| formula | system | functional | remark | result |
|---|---|---|---|---|
| α-cristobalite SiO$_2$(101) surface with 4.9 single silanol groups/nm² | reaction O-H* + SnMe(NMe2)3 → O-Sn(NMe2)3* + CH4 (first ligand exchange), computational cell spanning 1.63 nm^2 | r²SCAN+rVV10 | - | highest occupied level of the slab (before the step, relative to vacuum) -8.31 eV; lowest unoccupied level of the slab (before the step, relative to vacuum) -1.60 eV; change in the cell's outward dipole (at the transition state, from the surface before the step) 0.80 e Å |
| β-Si$_3$N$_4$(0001) at surface densities of 6.0 Cl nm⁻² and 6.0 NH nm⁻² | etch step (*N)2(*NH)SiCl + HF(g) + HF(g) → (*N)2SiClF + *NH2 + HF(g) (HF breaking the Si-N back bond (to *NH), with a second HF as the proton's relay), lateral cell size: 1.50 nm² | r²SCAN+rVV10 | one edge is a state of the slab's back | highest occupied level of the slab (before the step, relative to vacuum) -6.42 eV; lowest unoccupied level of the slab (before the step, relative to vacuum) -1.85 eV |